DFT results

According to r2SCAN+U, monoclinic BaWF7 (space group P2_1/m) has a site-resolved magnetic moment (W) of 0.46 Bohr magnetons.
At the DFT-r2SCAN level, orthorhombic Ca2InGaO5 (space group Cmc2_1) shows a n(Ga 4p) per atom summed over filled states of 0.8, an occupied Ga 4p band centre relative to the VBM of -3.16 eV, a n(O 2p) per atom summed over filled states of 5.1 and an occupied O 2p band centre relative to the VBM of -1.74 eV.
At the DFT-r2SCAN level, monoclinic Mg3PdIn (space group C2/m) shows an abs. cross section per particle volume (small sphere in water, 400–700 nm) of 13 μm²/μm³ and an abs. cross section per particle volume (small sphere in water, 700–1350 nm) of 4.5 μm²/μm³.
At the DFT-r2SCAN level, TiRhPdCu (space group Pmmm) (remark: metallic, and in good metals electrons carry most of the heat) shows an electronic thermal conductivity κ_e at 300 K estimated using the Wiedemann-Franz law of 51 W m⁻¹ K⁻¹, a ratio of bulk modulus to shear modulus of 2.24, a P-wave velocity V_P of 5.78 km s⁻¹, a speed of sound (transverse waves) of 3.06 km s⁻¹, a mean sound speed of 3.42 km s⁻¹, a Debye temperature θ_D of 426 K and a minimum lattice thermal conductivity of 1.2 W m⁻¹ K⁻¹.
According to DFT-r2SCAN, orthorhombic ZrTiZn4 (space group Pmmm) has a n(Zr 4d) per atom summed over filled states of 3.7, a band center ε_4d − E_F of occupied Zr states of -1.84 eV, a n(Ti 3d) per atom summed over filled states of 3.2, a band center ε_3d − E_F of occupied Ti states of -1.35 eV, a n(Zn 3d) per atom summed over filled states of 9.9 and a band center ε_3d − E_F of occupied Zn states of -7.31 eV.
According to DFT-r2SCAN, Y2NiRhGa4 (space group Amm2) has an unscreened Drude ħω_p of 3.96 eV, a minimum unscreened plasma energy over polarizations of 3.01 eV, a ħω of the lowest plasmon of 14.39 eV, a plasmonic FOM (−Re ε/Im ε) at 633 nm of 0.14, a fraction of incident sunlight absorbed by an opaque specimen of 43 % and a visible light transmission (VLT) through a 10 nm film of 27 %.
According to DFT-r2SCAN, tetragonal SrCu2O4 (space group I4_1/a) has an energy separation between the two highest valence bands of 0.00 eV.
At the DFT-r2SCAN level, Na3NiH5 (space group Cmcm) shows a Bader volume averaged over Na sites of 9.5 Å^3, a Bader volume averaged over Ni sites of 15.5 Å^3 and a Bader volume averaged over H sites of 10.4 Å^3.
According to DFT-r2SCAN, orthorhombic MgFe6Al6 (space group Immm) has a Bader volume averaged over Mg sites of 5.9 Å^3, a Bader volume averaged over Fe sites of 18.0 Å^3 and a Bader volume averaged over Al sites of 11.0 Å^3.
According to r2SCAN+rVV10, Rb2Li2ThS4 (space group C2/m) has a n(Rb 4p) per atom summed over filled states of 6.0, an occupied Rb 4p band centre relative to the VBM of -10.00 eV, a n(Th 6d) per atom summed over filled states of 2.3, a n(Th 5f) per atom summed over filled states of 0.7, an occupied Th 5f band centre relative to the VBM of -0.75 eV and a n(S 3p) per atom summed over filled states of 5.0.
According to r2SCAN+rVV10, monoclinic C18H10Cl2N2 (space group P2_1/c) has a hole effective mass perpendicular to the ab plane of 5.8 m0, a hole effective mass along [010] of 7.0 m0 and a hole effective mass along a of 11 m0.
According to r2SCAN+rVV10, CuRhCl4 (space group P-1) has a distance to the convex hull of 11 meV per atom, a cohesion energy of 3.36 eV/atom and a density of 4.22 g/cm³.
According to DFT-r2SCAN, monoclinic Sc5NbN6 (space group C2/m) has an unscreened Drude ħω_p of 4.90 eV, a minimum unscreened plasma energy over polarizations of 4.79 eV, a ħω of the lowest plasmon of 1.84 eV, an optical transparency window width ΔE above the plasmon of 0.00 eV, a fraction of incident sunlight absorbed by an opaque specimen of 51 % and a visible light transmission (VLT) through a 10 nm film of 80 %.
According to r2SCAN+rVV10, triclinic CsSb2Br7 (space group P-1) has a heat of formation of -0.98 eV/atom.
According to DFT-r2SCAN, cubic Ba2AmOsO6 (space group Fm-3m) has a nearest-neighbour Os–O distance of 1.97 Å, a nearest-neighbour Am–O distance of 2.26 Å and a nearest-neighbour Ba–O distance of 3.00 Å.
According to DFT-r2SCAN, orthorhombic LaYNiRh (space group Amm2) has a modulus of rigidity of 22.0 GPa, a Young's modulus of 60.4 GPa, a Poisson's coefficient ν of 0.37, a density of 7.40 g/cm³, a bulk modulus of 77.0 GPa and a universal anisotropy index A^U of 1.4.